Calculated properties

When Mo2Ru3 in P-3m1, no. 164 is calculated with PBEsol, the volume is 14.2 Å3/atom. We ran GFN1-xTB (tight binding) on Mo4S6SeTe in Pm, no. 6 (sheared by +2.25% between the [010] and [001] axes) (remark: doubtful: it relaxed to a cell whose proportions differ from the given one's by over 8%) and found that its electron band mass is 0.85 m0. Measurements on InGaZnO4 (R-3m) find a density of 6.1 g/cm³ (single crystal, epitaxial film, X-ray reflectivity). We ran PBE on InGaZnO4 in R3m, no. 160 (-2% (0001) biaxial strain) and found that its lattice parameter along the a axis is 3.293 Å, its cell parameter along the c axis is 26.64 Å, its D_calc is 6.250 g/cm3, its average nearest-neighbor distance ⟨d_NN⟩ is 2.001 Å, its smallest first-neighbour distance of indium is 2.202 Å and its maximum first-shell In–neighbour separation r_max is 2.203 Å. When RbScRu2O6 in P4/mmm is calculated with PBE, the D_calc is 5.958 g/cm3, the average nearest-neighbor distance ⟨d_NN⟩ is 2.092 Å, the lattice parameter along the a axis is 3.989 Å, the cell parameter along the c axis is 7.507 Å and the ⟨d_NN⟩ (Sc site, 12-fold coordination) is 2.599 Å. When ZrSiC2 in R3m, no. 160 is calculated with PBEsol, the computed E_g (direct) is 0.970 eV. We ran PET-OMat-S (machine-learned potential) on rock-salt TaC in Fm-3m, no. 225 (+1.5% (110) biaxial strain) and found that its strain energy is 8.831 meV atom⁻¹ and its mean in-plane stress σ_∥ (positive = tensile) is 8.221 GPa. In the lab, MgTe (zincblende, F-43m) shows a band gap of 3.4 eV (direct, low temperature). When MgTe in P6422, no. 181 is calculated with GLLB-SC, the computed E_g (direct) is 3.646 eV. We ran PBE+U on CdMnSeTe in R3m, no. 160 (under uniaxial strain of +2% in the [0001] direction, other dimensions fixed) (remark: not the ground state) and found that its total magnetic moment per atom is 1.25 μ_B/atom. We ran PW91 on WAsBi in Pmn21 and found that its electronic density of states near the Fermi level (within about 0.2 eV) is 0.547 states/eV per atom. In experiments on unstrained CdSe (zincblende, F-43m), the band gap is 1.7 eV (300 K). When CdSe in F-43m (on the lattice of CdS) is calculated with MS2, the computed bandgap energy is 1.15 eV. When Ca4GeN4 in P21/c, no. 14 (+3% biaxial strain in (010), no Poisson relaxation) is calculated with r2SCAN+D3(BJ)-ATM (remark: doubtful), the m_h* (harmonic average over directions) is 1.874 m0. When MoSSe in Cm, no. 8 (-3.6% biaxial strain in (100), no Poisson relaxation) is calculated with GFN1-xTB (tight binding), the m_h* (harmonic average over directions) is 1.149 m0. When a nanosheet of TiSSe (uniaxial strain ε_yy = +2.4%, y in-plane and ⊥ shortest lattice vector) is calculated with LDA, the electronic density of states near the Fermi level (within about 0.2 eV) is 0.256 states/eV per atom. We ran PET-OMat-S (machine-learned potential) on SnGeSb4Se8 in Cm (+3% biaxial strain in the (010) plane) and found that its strain energy is 3.709 meV atom⁻¹ and its mean in-plane stress σ_∥ (positive = tensile) is 0.554 GPa. We ran HSE06@PBE on BiSb3Se2Te4 in Cm, no. 8 (+0.8% (001) biaxial strain) (remark: doubtful: the gap is so narrow that the bands may be crossed or inverted) and found that its computed bandgap energy is 0.09 eV. We ran PBEsol on a nanosheet of BiSb5Se9 (uniaxial strain ε_yy = +1.6%, y in-plane and ⊥ shortest lattice vector) and found that its average nearest-neighbor distance ⟨d_NN⟩ is 2.816 Å, its vertical distance between the top and bottom atoms is 6.825 Å, its smallest first-neighbour distance of selenium is 2.752 Å, its maximum first-shell Se–neighbour separation r_max is 3.007 Å and its in-plane strain perpendicular to the loading direction is -0.452 %. We ran LDA on GaAl2B2As5 in Imm2 and found that its volume is 18.4 Å3/atom. We ran PBEsol on HFeSe2 in Pnnm, no. 58 (+2.4% biaxial strain in (001), no Poisson relaxation) and found that its average nearest-neighbor distance ⟨d_NN⟩ is 1.890 Å, its smallest first-neighbour distance of selenium is 1.723 Å and its maximum first-shell Se–neighbour separation r_max is 1.723 Å. When CdAlGaS4 in P2, no. 3 (-1% [100] uniaxial strain) is calculated with SevenNet-0 (machine-learned potential), the strain energy is 0.250 meV atom⁻¹ and the uniaxial stress σ (positive in tension) is -0.337 GPa. We ran PBE+D3(BJ) on BiBr3 in P-31m and found that its electron band mass is 0.50 m0. We ran PBEsol on Ag4FCl3 in P4/mmm, no. 123 (+1% (110) biaxial strain) and found that its lattice strain Δd/d_0 of the (110) planes is -1.153 %. When Sn2SSe in Pmn21, no. 31 is calculated with PET-OMat-S (machine-learned potential) (remark: doubtful: it includes the strain energy of another functional's geometry), the ΔH_f is -0.44 eV atom⁻¹. When VNiCu in Imm2, no. 44 (under uniaxial strain of +3% in the [001] direction, other dimensions fixed) is calculated with PBEsol, the computed bandgap energy is 0.00 eV. We ran PBEsol on Hg2ZnTe3 in I-4m2, no. 119 and found that its volume is 32.3 Å3/atom.